{"compound": "Ag4Sn", "space_group": "I4/m", "method": "HSE06 hybrid DFT", "computed energy band gap [eV]": 0.00}
{"compound": "orthorhombic ZnBeSe2 (100)", "space_group": "#31", "system": "t_film = 9.5 Å", "method": "HSEsol", "computed energy band gap [eV]": 3.25}
{"compound": "tetragonal SnIn2Ti5 (100)", "space_group": "#139", "system": "t_film = 4.1 Å", "method": "DFT-LDA", "computed energy band gap [eV]": 0.00}
{"compound": "orthorhombic Mo2STe3", "space_group": "#31", "method": "GLLB-SC", "computed energy band gap [eV]": 1.05}
{"compound": "tetragonal Mg2SeTe", "space_group": "#122", "method": "HISS", "computed energy band gap [eV]": 3.62}
{"compound": "MgNiO3", "space_group": "R-3", "system": "(0001) surface, 9.0 Å film", "method": "TASK", "computed energy band gap [eV]": 1.68}
{"compound": "monoclinic Bi2AgS3F (010)", "space_group": "#11", "system": "t_film = 3.9 Å", "method": "r²SCAN+D4", "computed energy band gap [eV]": 2.02}
{"compound": "Ca3NiAl3Si2", "space_group": "P-62m", "system": "(10-10) surface, 11.8 Å film", "method": "DFT (PBEsol)", "computed energy band gap [eV]": 0.00}
{"compound": "GaAg2SrSi", "system": "(100) slab, thickness ≈ 9 Å, indices referred to the ordered cell, Zn substituted for the outermost Ag", "method": "HSE06 hybrid DFT", "computed energy band gap [eV]": 0.00}
{"compound": "monoclinic Cd2BaK2Te4 (010)", "space_group": "#12", "system": "t_film = 6.9 Å", "method": "HISS", "computed energy band gap [eV]": 0.74}
{"compound": "rhombohedral Al2GaNi4Y (10-10)", "space_group": "#166", "system": "t_film = 4.6 Å", "method": "HSEsol", "computed energy band gap [eV]": 0.00}
{"compound": "orthorhombic Ga2In3PAs4", "space_group": "#44", "method": "HSE12", "computed energy band gap [eV]": 1.02}
{"compound": "Na3CoO2", "space_group": "P42/mnm", "system": "(100) surface, 4.6 Å film", "method": "HISS", "computed energy band gap [eV]": 2.33}
{"compound": "monoclinic Zn2HgS3 (110)", "space_group": "#4", "system": "t_film = 7.6 Å", "method": "HSE06 hybrid DFT", "computed energy band gap [eV]": 2.82}
{"compound": "BiSnNi", "system": "(11-20) slab, around 8 Å in thickness, indices relative to the ordered structure's axes", "method": "HISS", "computed energy band gap [eV]": 0.00}
{"compound": "hexagonal cesium magnesium bromide (10-10)", "space_group": "#194", "system": "t_film = 13.1 Å", "method": "DFT (PBEsol)", "computed energy band gap [eV]": 4.22}